Computed values

Calculations on the (010) facet of orthorhombic W₂MoVO₈ in Cmmm, no. 65 (3.4 Å film) with HSE06 yield a largest spin moment on one atom of 2.049 μB. Calculations on cubic double perovskite barium holmium tantalate with r2SCAN yield a largest spin moment on one atom of 3.912 μB.